DFT results

lanthanum platinum telluride (La4PtTe3) in No. 65 by r²SCAN+rVV10 => volume 32.5 Å³/atom
gold indium antimonide (Au5In2Sb2) in No. 164 by DFT-r2SCAN => volume 22.6 Å³/atom
Sn4SbAsTe2 in No. 10 by r²SCAN+rVV10 => volume 28.4 Å³/atom
Sr8Rh3RuO16 in I-4 by DFT-r2SCAN => volume 13.7 Å³/atom